First-principles data

Siᵢ in Bi₃SbTe₆ (R3̄m, #166) (atomically ordered alloy) was studied in r2SCAN+rVV10, where its nearest-neighbor Si-Te distance (charge state +4) equals 2.50 angstrom and its nearest-neighbor Si-Te distance (charge state +2) equals 2.84 angstrom.
Within r²SCAN, Mg_i in a-SiOCN:H (11% H) (charge state q = +2, lowest-energy site per supercell, averaged over supercells) (remark: the glass is a bond-switching model) is found to have an electrons lost by Mg according to Bader charge analysis of 1.78 e and a total magnetization of 0.0 μB.